Calculated properties

r2SCAN+rVV10 run on Ge(110) surface with all other surface sites capped by H, reaction Sb(CH3)3(g) → Sb(CH3)2* + CH3* (dissociative adsorption) at two bonded surface atoms (bare Ge and bare Ge), 1.36 nm² cell finished: bond distance of the new Sb-Ge bond in the product state = 2.68 Å, bond distance of the new C-Ge bond in the product state = 1.97 Å
r2SCAN+rVV10 run on clean Si(001) 2×1, reaction SbH3(g) → SbH2* + H* (dissociative adsorption) at neighbouring atoms of two dimers in one row (bare Ge and bare Ge), 2.36 nm² cell finished: bond distance of the new Sb-Ge bond in the product state = 2.64 Å, bond distance of the new H-Ge bond in the product state = 1.53 Å